crystal & space group & method & average linear CTE at 300 K (r2SCAN) [×10⁻⁶ K⁻¹] & r²SCAN mean coefficient of linear thermal expansion (CLTE) between 300 and 1000 K [×10⁻⁶ K⁻¹] & average Grüneisen parameter at 300 K (r2SCAN) & thermal pressure coefficient αK_T at 300 K calculated with r²SCAN [MPa/K] & r2SCAN a-axis CTE at 300 K [×10⁻⁶ K⁻¹] & linear thermal expansion coefficient along the b axis at 300 K (r2SCAN) [×10⁻⁶ K⁻¹] \\
\hline
Y2GeP & Cmcm & r²SCAN, quasi-harmonic to first order & 10.5 & 11.0 & 1.55 & 2.63 & 3.9 & 10.9 \\